Computed values

orthorhombic Ti3CoPd2Ge3 (#38) by SevenNet-0 (machine-learned potential) → shear modulus (Hill average) 33.53 GPa, Young's modulus (Hill average) 92.85 GPa, highest zone-centre vibration of the computed cell 250.0 cm⁻¹, energy of mixing from TiPdGe and TiCoGe in the P31m structure -4.946 meV/atom, Poisson's ratio (Hill average) 0.385, longitudinal speed of sound in a polycrystal 4.817 km/s
trigonal MoSnSi (#153) by DFT (LDA) (remark: doubtful: the gap is so narrow that the bands may be crossed or inverted) → computed smallest direct gap 0.325 eV
zinc-blende AlSb by DFT-PBE (remark: doubtful) → mean electronic relative permittivity 12.16, long-wavelength refractive index (mean over directions) 3.487 [observed: electronic permittivity 10.24 (cubic), refractive index 3.1 (at 10000 nm, 300 K, transmission and reflectance)]
monoclinic ordered Si1.5Ge1.5N4 (#6) by HSE06@PBE → computed widest gap near the Fermi level 4.855 eV, computed gap between filled and empty levels 4.855 eV